Computed values

r2SCAN run on SnTcO4 (111) surface in I41md finished: surface energy per unit area = 1.67 J/m²
r2SCAN run on YNi2Al3 (21-30) surface in P6/mmm, spin polarisation off finished: surface energy per unit area = 1.78 J/m²
r2SCAN+rVV10 run on SrCaTiO4 (110) surface in P4/nmm finished: surface energy per unit area = 1.17 J/m²
r2SCAN run on half-Heusler TiIrAs (100) surface finished: surface energy per unit area = 2.16 J/m²
r2SCAN run on TmB18C3 (031) surface in Imm2 (remark: may be polar) finished: surface energy per unit area = 2.74 J/m²
r2SCAN run on MnScTiS4 (110) surface in Imma finished: surface energy per unit area = 0.62 J/m²
r2SCAN run on Ta6IrAu (321) surface in Pm-3 finished: surface energy per unit area = 2.85 J/m²
r2SCAN run on LuFe2CrO6 (10-17) surface in R3 finished: surface energy per unit area = 1.48 J/m²
r2SCAN run on BaMoO3 in R-3m, (01-12) surface finished: surface energy per unit area = 1.11 J/m²
r2SCAN run on Ca2MnAl3 (21-30) surface in P63/mmc finished: surface energy per unit area = 1.08 J/m²
r2SCAN run on TeO3 (tellurium trioxide) in Fd-3m, (111) surface plane (remark: may be polar) finished: surface energy per unit area = 0.96 J/m²
r2SCAN run on L12 Ni3Cu (221) surface finished: surface energy per unit area = 2.23 J/m²